When BaSr2TeO6 (R-3, rhombohedral) is calculated with DFT (r2SCAN), the formation energy relative to the convex hull is 97 meV/atom, the crystal binding energy relative to isolated atoms is 4.96 eV atom⁻¹, the density ρ is 5.50 g/cc and the energy of formation including the spin-orbit interaction is -2.456 eV atom⁻¹.

We ran r²SCAN+rVV10 on LaYO2Br2 (P4mm, tetragonal) and found that its in-plane (ab) electron effective mass is 0.69 m0 and its electron effective mass along c is 5.5 m0.